Computed values

Cu(100) (clean surface), ordered monolayer of the phosphonic acid C12H27O3P (R-PO(OH)2 → RPO3* + H2, R = dodecyl), Γ = 4.51 molecules nm⁻², 2/cell
functional: rev-vdW-DF2
remark: not checked against measurements
energy change per molecule on reaction of the gas with the uncoated surface (negative if energy is released): -1.91 eV
SAM formation energy per area vs the unfunctionalized surface and gas-phase precursor (favorable when negative): -8.6 eV/nm²
bare-substrate work function: 4.81 eV

bare α-Al2O3(0001), ordered monolayer of the carboxylic acid C19H38O2 (R-COOH → RCOO* + H*, R = octadecyl, H* on a surface anion), 2.56 molecules per nm², 1 per cell
functional: optB88-vdW on rev-vdW-DF2 geometries
remark: not checked against measurements; a surface atom has sunk, which raises the work function, and another form may be as low
energy change per molecule on reaction of the gas with the uncoated surface (negative if energy is released): -4.06 eV